Simulation summary

At the r²SCAN level, the 12 O atoms (those within 4 Å of the defect) at interstitial H (charge -1; as H on metal; nearest metals In at 2.0 Å, Ga at 2.1 Å, In at 2.2 Å, Ga at 2.6 Å and Ga at 3.0 Å) in amorphous 2:2:1 indium-gallium-zinc oxide (remark: not checked against measurements; a learned potential made the glass; usually not the lowest form at this charge; without the cell's charged background, about 0.2 eV higher per unit of positive charge) shows a mean initial-state O 1s binding-energy shift (relative to the same atoms without the defect) of -0.17 eV.

At the r2SCAN+rVV10 level, chromium replacing arsenic in monoclinic As2Se3 (space group C2/m) (Wyckoff position 4i, 6-fold coordinated by Se, average bond length 2.68 Å) shows a distance from the Cr atom to its nearest neighbour, Se (charge 0) of 2.53 Å and a displacement of the Cr atom from the lattice site (charge 0) of 0.13 Å.

At the transition-state theory on rev-vdW-DF2//r2SCAN+rVV10 level, MoOF4 adsorbed on a full inhibitor layer of (dimethylamino)trimethylsilane (bound by SiMe3(NMe2) + H* → SiC3H9* + C2H7N; 2.7 per nm²), less one molecule per cell, on a-Al2O3 with a surface OH coverage of 7.2 per nm² (1.11 nm² slab cell, gas phase at 10 Pa) (remark: not checked against measurements; one patch of a glass that a learned potential made; the slab has a lower form; with estimated vibrations) shows a log10 of the equilibrium fractional coverage by the intact molecule, ignoring reactions (400 °C) of -4.5.

According to r2SCAN with HSE06 band edges, a copper interstitial defect in tetragonal BaTiO3 (space group P4mm) (remark: the perfect host is probably unstable at 0 K; a lower state may be missing; such peaks were too low in GaN) has an emission peak if radiative (electron capture at charge +3) of 1.08 eV.

At the harmonic transition-state theory on optB88-vdW//rev-vdW-DF2 level, the reaction Ir(MeCp)(cod)* → Ir(cyclo[C(CH2)CHCHCHCH])(cod)* + H* on Ir(111) (cod: 1,5-cyclooctadiene) (remark: the same calculation in rev-vdW-DF2 missed its lab check on barriers) shows a log10 of the forward rate constant in s⁻¹ (200 °C) of 5.8, a log10 of the forward rate constant in s⁻¹ (300 °C) of 7.1, a log10 of the forward rate constant in s⁻¹ (400 °C) of 8.0, a log10 of the backward rate constant in s⁻¹ (300 °C, per site at unit coverages) of -15.1 and a log10 of the reaction probability per collision from the gas (300 °C) of 0.0.

According to B2GP-PLYP-D3(BJ)//ωB97X-D3(BJ), e + AlBrI2 → Br + AlI2+ + 2e (dissociative ionization, gas phase) (remark: not checked against measurements) has a thermochemical threshold energy at 0 K of 11.19 eV.

At the HSE level, the aluminum vacancy paired with silicon replacing aluminum in wurtzite AlN (minimum-energy configuration at every charge state) (remark: not checked against measurements) shows a change in formation energy at a hydrostatic volume change of -1.5% (charge 0) of 1 meV, a change in formation energy at a hydrostatic volume change of +1.5% (charge 0) of -16 meV, a change in formation energy at -2% biaxial strain in the (001) plane (charge 0) of -29 meV, a change in formation energy at +2% biaxial strain in the (001) plane (charge 0) of -90 meV, a change in formation energy at -1% strain under uniaxial stress along [100] in the most favourable orientation (charge 0) of -20 meV and a change in formation energy at +1% strain under uniaxial stress along [100] in the most favourable orientation (charge 0) of -37 meV.

According to harmonic transition-state theory on optB88-vdW//rev-vdW-DF2, *CHCHCHCHCH → *CHCHCHCCH + *H on TaSi2(10-12) (Si-terminated) (remark: the same calculation in rev-vdW-DF2 missed its lab check on barriers; the surface itself rearranges) has a log10 of the forward rate constant in s⁻¹ (200 °C) of 6.2, a log10 of the forward rate constant in s⁻¹ (300 °C) of 7.5, a log10 of the forward rate constant in s⁻¹ (400 °C) of 8.4 and a log10 of the backward rate constant in s⁻¹ (300 °C, per site at unit coverages) of 5.4.

According to r2SCAN+rVV10, the reaction H* + H* → H2(g) (recombinative desorption) at the two atoms of one dimer (Si-H and Ge-H) on otherwise Cl-passivated Si(001)-2×1 surface (2.36 nm² slab cell) (remark: this method missed its lab check on barriers; a higher saddle may lie on the way; other bonds change too; the surface rearranged as it relaxed) has an activation barrier of 2.25 eV and a reverse barrier (from the adsorbed products) of 0.46 eV.

According to PBE0-D3(BJ)//ωB97X-D3(BJ), the gas-phase dissociative ionization e⁻ + Ru(iPrCp) → Ru⁺ + iPrCp + 2 e⁻ (remark: not checked against measurements; an atom's spin-orbit lowering may be too small) has a thermochemical threshold energy at 0 K of 10.38 eV.

At the r2SCAN+rVV10 level, initially bare wurtzite ZnO(10-10) after O → 2 F substitution of 0.7 O per nm² (lateral cell area of 1.34 nm²) (remark: from a provisional projection) shows a mean ICOHP of the intact back bonds to O before the modification (surface Zn bonded to 1 F of the added atoms) of -2.12 eV and a mean ICOHP of the intact back bonds to O after the modification (surface Zn bonded to 1 F of the added atoms) of -2.16 eV.

According to GGA-PBEsol, perovskite SrZrO3 with 2 Ca for Sr in 8 formula units (one quasi-random cell, stress-free, space group P21/m) (remark: not checked against measurements) has a lowest zone-center optical phonon (40-atom cell, no LO-TO splitting) of 67 cm-1 and a highest zone-center optical phonon (40-atom cell, no LO-TO splitting) of 771 cm-1.

At the RPBE on rescaled r2SCAN geometries level, a self-supporting film (orientation (110), thickness 1.17 nm) of cubic Ta (space group Im-3m) (thickness: 5 atomic layers, adsorbate: O (ordered, top side only), coverage: 6.5 atoms/nm²) (remark: not checked against measurements) shows an adsorption energy per O atom (against ½ O2, negative if bound, without zero-point energy) of -4.43 eV.

At the r2SCAN-D4/SMD//B3LYP-D4 level, the Mo–O bond-breaking reaction with two HF in aqueous etching of MoO3, modeled by the MoO2(OH)-OMoO2OH cluster (pathway with the new ligand coordinating to the metal first, 3 additional explicit waters, preformed etchant complex at 1 mol/L) (remark: this method missed its lab check; the metal has fewer neighbors than in many solids, so may react far more easily than its film; the metal may hold too few waters; ωB97M-V's barriers on metals are below measured ones; forms with a further bridge, which can be much lower, were left out) shows a Gibbs energy barrier at 25 °C (largest rise from the reactants or any minimum reached first) of 25.1 kJ/mol and a log10 of the Eyring rate per bond in s⁻¹ (25 °C, 1 mol/L of preassociated etchant) of 8.4.

At the transition-state theory on r2SCAN+rVV10 level, the reaction [C5H7O2]* + Hf(NO3)4 → NO3* + [C5H7O2]Hf(NO3)3 at a full inhibitor layer of acetylacetone (enol) (bound by Hacac + NH2* → C5H7O2* + NH3; 3.4 per nm²), less one molecule per cell, on amorphous Si3N4 with 4.3 NH2 and 4.3 NH per nm² (1.16 nm² cell, gas at 10 Pa) (remark: not checked against measurements; from a constrained structure, not a true saddle; its edge-sharing tetrahedra may be unusually reactive; one patch of a glass that a learned potential made; the separated products may be too high; the slab has a lower form; with estimated vibrations) shows a log10 of the net rate per site in s⁻¹, ignoring competing reactions (150 °C) of -19.5, a log10 of the net rate per site in s⁻¹, ignoring competing reactions (250 °C) of -14.0 and a log10 of the net rate per site in s⁻¹, ignoring competing reactions (350 °C) of -12.3.

According to ωB97M-V/SMD//B3LYP-D4, the intermediate in the aqueous oxidation of the Si-Si bond of SiHF2-SiH3 (a cluster model of silicon) by peracetic acid (3 further explicit waters, etchant at 1 mol/L, multistep oxidation; at this point: adduct) has a Si-Si Wiberg bond order (bond to the leaving group) of 0.92, an intrinsic atomic orbital charge on the central Si of 1.30 e, an intrinsic atomic orbital charge on the leaving Si of 0.30 e and a Si-O Wiberg bond order (new bond) of 0.44.